{"compound": "SnCl2·2H2O", "space_group": "P21/c", "method": "r2SCAN+rVV10", "n(H 1s) per atom summed over filled states": 0.4, "VBM-referenced center of mass of the occupied H 1s partial DOS [eV]": -7.78, "n(Cl 3p) per atom summed over filled states": 5.5, "VBM-referenced center of mass of the occupied Cl 3p partial DOS [eV]": -1.91}
{"compound": "KZnIn₆ intermetallic", "space_group": "P4/mmm", "method": "r²SCAN", "n(In 5p) per atom summed over filled states": 2.1, "indium 5p band centre (filled states only, Fermi level at zero) [eV]": -3.02}